Computed values

With r2SCAN, we obtain for Ti₂MoSi₆ (C222, no. 21) a shear modulus μ of 147 GPa and a modulus of elasticity of 343 GPa.
With G0W0 from r2SCAN, we obtain for Ca₅CdO₆ (C2/m, no. 12) (atoms: as cut) a calculated electronic energy gap Eg in the G0W0 approximation of 5.32 eV.
Calculations on Ni₂Cu₃Ga₈ (Cmmm, no. 65) with r2SCAN yield a magnetization M of 0.00 μB per atom.
Calculations on CsGdCdS3 (Cmcm) with r2SCAN yield a calculated band gap Eg of 3.02 eV.